First-principles data

When LiCa2FeN2 (space group P42/mcm) is calculated with r2SCAN, the net magnetic moment μ is 0.50 Bohr magnetons per atom.

When NaMgPO4 (space group P21/c) is calculated with r2SCAN, the net magnetic moment μ is 0.00 Bohr magnetons per atom.

When HgWF6 (space group R-3) is calculated with r2SCAN, the net magnetic moment μ is 0.00 Bohr magnetons per atom.

We ran r2SCAN on Pt8Si3 (space group Cmmm) and found that its net magnetic moment μ is 0.00 Bohr magnetons per atom.